Simulation summary

Within TASK, a C dangling bond (backed by three Si) near the interface of SiO2 on 4H-SiC(1-100) (1.4 Å into the 4H-SiC from interface 2) (remark: one site in one model; one charge is only metastable; the same calculation in HSE06 failed its lab check) is found to have a defect level (+1/0) above EV of 4H-SiC of -0.41 eV.